DFT results

Mo3Si (space group Pm-3n), dissolved Ga, rich limits set by the pure elements or spontaneous vacancies, ignoring other compounds
functional: RPBE on r2SCAN geometries
remark: the same calculation in r2SCAN missed its lab check; this route is in doubt
activation energy for Mo-vacancy-mediated diffusion at equilibrium under Mo-rich conditions, referenced to the most stable site: 6.00 eV
equilibrium activation energy Q for diffusion via Mo vacancies in the Si-rich limit, measured from its lowest-energy site: 3.97 eV

hexagonal MoC (molybdenum carbide) (space group P6̄m2), Cr in solid solution, rich limits set by the pure elements or spontaneous vacancies, ignoring other compounds
functional: PBEsol on r2SCAN geometries
remark: the same calculation in r2SCAN missed its lab check
activation energy for Mo-vacancy-mediated diffusion at equilibrium under Mo-rich conditions, referenced to the most stable site: 9.39 eV
equilibrium activation energy Q for diffusion via Mo vacancies in the C-rich limit, measured from its lowest-energy site: 8.94 eV